DD-r2SCAN predicts that Mg on Si's site next to interstitial H in β-Si3N4 (P63/m) (net spin 1 μB at charge 0 and 0 μB at charge -1, in a metastable form at charge -1) has an ε(0/-1) − Ev of 1.45 eV and an Ec − ε(0/-1) of 5.50 eV.
r2SCAN+rVV10 predicts that the band of the O-H stretch of hydrogen-bonded OH bonded to two Al and Zn (the lower in wavenumber of 2 such; one mode per cell) at the reacting site after the step O-SiMe3* + ZnEt2 → O-ZnEt* + SiMe3Et (earlier: SiMe3(NMe2) binds at O-H and loses NMe2 as HNMe2) on hydroxylated α-Al2O3(0001) slab bearing 15.3 bridging OH per square nanometer of surface (A_cell = 1.4 nm²) (remark: such values missed their lab check in r2SCAN+rVV10; the product may have lower forms) has a ν̃_harm of 3518 cm-1 and a harmonic vibrational frequency upon H-to-D isotopic substitution of 2561 cm-1.
HSE06 on r2SCAN geometries gives Rh on Si's site at the perfect 60° dislocation in Si (Fd-3m) (Burgers vector 1/2⟨110⟩, line along ⟨110⟩, glide plane (111), core structure: glide set, with a 5/7 ring and its core atoms paired along the line, one defect per 15.4 Å of line) (remark: the same calculation in r2SCAN missed its lab check) a binding energy to the dislocation (positive = attractive) at a Fermi level 0.23 eV above the VBM of 0.94 eV and a binding energy to the dislocation (positive = attractive) at a Fermi level 0.73 eV above the VBM of 1.49 eV.
r2SCAN ΔSCF on r2SCAN+rVV10 geometries gives a surface Cu atom (bonded to 9 Cu, and to N of the adsorbate; 0.2 Å above the adsorbate-free surface's top heavy atom; one of 2 alike) beside the adsorbed product of the step Ta(NMe2)5 → Ta(NMe2)4* + NMe2* on Cu(111) (clean surface) (at a coverage of 1.14/nm²) (remark: its lab check passed, but had no case like this; the product may have lower forms) a binding energy of the Cu 2p3/2 photoemission line (zero at the Fermi level, calibrated using one measured line) of 932.43 eV, a XPS chemical shift of Cu 2p3/2 from the substrate component of -0.37 eV, a Cu 2p3/2 core-level shift excluding final-state screening, relative to the same line of the substrate of -0.25 eV and a Cu 2p3/2 final-state shift vs. the substrate line of -0.12 eV.